Calculated properties

At the rMS-RPBEl level, a free-standing 2D crystal of Hf2TiTe6 [R-3, no. 148] (2-layer) (remark: doubtful) shows a work function of 4.70 eV.

At the HISS level, the (001) BaAg4As2 surface [P4_2/mnm, no. 136] (film thickness 8.6 Å) shows a work function of 4.30 eV.

At the r2SCAN+rVV10 level, the (100) surface of Mg8Pd2Sn3 [Cmmm] (8.7 Å film) shows a work function of 4.03 eV.

At the GGA-PBEsol level, the (100) marcasite iron disulfide surface (film thickness 4.4 Å) shows a work function of 4.83 eV.

At the GGA-PBEsol level, the (100) Nb8Ge surface [Fmmm, no. 69] (film thickness 9.2 Å) shows a work function of 4.43 eV.

At the WC level, the (110) MnRhTe surface [F-43m, no. 216] (film thickness 4.3 Å) shows a work function of 4.09 eV.

At the r²SCAN level, the (001) TaAsTe surface [Immm, no. 71] (film thickness 12.9 Å) shows a work function of 4.85 eV.

At the PBEsol+SOC level, a (0001) film of Pt2Cu (about 13 Å thick) shows a work function of 5.73 eV.